Calculated properties

rev-vdW-DF2//r²SCAN+rVV10 run on sixfold-coordinated site on ScF3(100), reaction ScBr2* + F* + SiBr4(g) → ScBr3* + SiFBr3(g) at a top Sc atom (originally bonded to 6 F), surface area of 1.62 nm² per cell (remark: not checked against measurements; a state may be metastable) finished: reaction energy ΔE for taking up the ligand = 0.34 eV
RPBE//r²SCAN+rVV10 run on LaCl3 surface with (10-10) orientation, reaction La(NH2)* + Cl* + NH3(g) → La(NH2)2* + HCl(g) at a top La atom (originally bonded to 8 Cl), surface area of 1.96 nm² per cell (remark: not checked against measurements) finished: reaction energy ΔE for taking up the ligand = 1.25 eV
ωB97M-V//r²SCAN+rVV10 run on GaF3(01-12) at its fivefold site, reaction Ga(SCH3)2* + F* + CH3SH(g) → Ga(SCH3)3* + HF(g) at a top Ga atom (originally bonded to 5 F), 2.01 nm² cell (remark: not checked against measurements; a state may be metastable) finished: reaction energy ΔE for taking up the ligand = 0.79 eV
rev-vdW-DF2//r²SCAN+rVV10 run on five-coordinate site of CrF3(01-12), reaction Cr(acac)* + F* + Hacac(g) → Cr(acac)2* + HF(g) at a top Cr atom (originally bonded to 5 F), surface area of 1.27 nm² per cell (remark: not checked against measurements; a state may be metastable; crowded by its periodic images; its electronic state is in doubt) finished: reaction energy ΔE for taking up the ligand = -0.29 eV
HSE06-D3(BJ)//r²SCAN+rVV10 run on fluorinated bixbyite Y2O3(111), F areal density 3.1 × 10¹⁴ cm⁻², reaction Y* + F* + Si(CH3)3(OCH3)(g) → Y(OCH3)* + SiF(CH3)3(g) at a top Y atom (originally bonded to 3 O and 3 F), surface area of 1.94 nm² per cell (remark: not checked against measurements) finished: reaction energy ΔE for taking up the ligand = -0.04 eV
rev-vdW-DF2//r²SCAN+rVV10 run on fluorine-terminated m-HfO2(-111) with a F surface density of 18.3 nm⁻², reaction Hf(OH)* + F* + H2O(g) → Hf(OH)2* + HF(g) at a top Hf atom (originally bonded to 6 F; already out on the surface, 6.3 Å from its lattice site), on a reconstructed surface, cell area 1.31 nm² (remark: not checked against measurements; the surface has many rebuilt forms, and lower ones may exist; the surface is metastable, as it has a lower form) finished: reaction energy ΔE for taking up the ligand = 0.16 eV
HSE06-D3(BJ)//r²SCAN+rVV10 run on FeF3(01-12) at its fivefold site, reaction Fe(acac)* + F* + Sn(acac)2(g) → Fe(acac)2* + SnF(acac)(g) at a top Fe atom (originally bonded to 5 F), 1.33 nm² cell (remark: not checked against measurements; a state may be metastable; crowded by its periodic images) finished: reaction energy ΔE for taking up the ligand = 0.27 eV
HSE06-D3(BJ)//r²SCAN+rVV10 run on α-PdCl2(110) surface, reaction PdBr* + Cl* + HBr(g) → PdBr2* + HCl(g) at a top Pd atom (originally bonded to 4 Cl), surface area of 1.55 nm² per cell (remark: not checked against measurements) finished: reaction energy ΔE for taking up the ligand = -0.35 eV
ωB97M-V//r²SCAN+rVV10 run on chlorinated m-HfO2(-111) with 9.2 Cl/nm², reaction Hf(SCH3)3* + Cl* + CH3SH(g) → Hf(SCH3)4* + HCl(g) at a top Hf atom (originally bonded to 4 O and 3 Cl), surface area of 1.31 nm² per cell (remark: not checked against measurements; includes the strain of a crowded layer; may include a rearrangement of the surface) finished: reaction energy ΔE for taking up the ligand = 0.68 eV
r²SCAN+rVV10 run on HfF4 surface with (-111) orientation, reaction Hf(CH3)* + F* + Al(CH3)3(g) → Hf(CH3)2* + AlF(CH3)2(g) at a top Hf atom (originally bonded to 6 F), surface area of 1.78 nm² per cell (remark: not checked against measurements) finished: reaction energy ΔE for taking up the ligand = 0.32 eV
RPBE//r²SCAN+rVV10 run on CuCl surface with (110) orientation, reaction Cu* + en(g) → Cu(en)* (en = ethylenediamine) at a top Cu atom (originally bonded to 3 Cl), surface area of 1.60 nm² per cell (remark: not checked against measurements; the whole slab distorted, so it may not be the real surface) finished: reaction energy ΔE for taking up the ligand = -0.93 eV
rev-vdW-DF2//r²SCAN+rVV10 run on HfF4(100) + 1 HfF4 unit, reaction Hf* + F* + Si(CH3)3(OCH3)(g) → Hf(OCH3)* + SiF(CH3)3(g) at the added Hf atom (originally bonded to 6 F), surface area of 1.52 nm² per cell (remark: not checked against measurements) finished: reaction energy ΔE for taking up the ligand = -0.33 eV